ordered Ge<sub>0.5</sub>Si<sub>0.5</sub>O<sub>2</sub> (P1, No. 1), C2 site ordering, fraction of unlike pairs = 25% by PBE+D3 (remark: doubtful: it includes the strain energy of another functional's geometry) => total energy with respect to the P21-ordered phase -18.55 meV per atom